Crystal & System & Theory & Remark & Onset energy of the oxygen K-edge NEXAFS spectrum at the 0.25 Mb level [eV] & Center of gravity of the O K-edge absorption from 528 to 548 eV [eV] & Energy of the 1st of 4 peaks in the oxygen K-edge X-ray absorption spectrum [eV] & Energy of the 2nd of 4 peaks in the O K-edge XANES [eV] & Energy position of peak 3 of 4 in the O K-edge absorption spectrum [eV] & 4th peak energy in O K-XANES (of 4 peaks) [eV] \\
\hline
amorphous InGaZnO4 (a-InGaZnO4) & O atom (neighbours Ga at 1.85 Å (which has 4 O), Ga at 1.86 Å (4 O), In at 2.13 Å (4 O); 2.95 Å from the defect) at an O vacancy (charge 0; the missing O was bonded to 3 In and 1 Ga; nearest metals In at 1.5 Å, In at 2.1 Å, Ga at 2.5 Å, In at 2.8 Å and Ga at 3.5 Å), 1 eV broadening, energies calibrated against the measured ZnO peak & r2SCAN with half a core hole & such values missed their lab check; a learned potential made the glass & 532.27 & 539.15 & 534.6 & 537.6 & 542.0 & 546.0 \\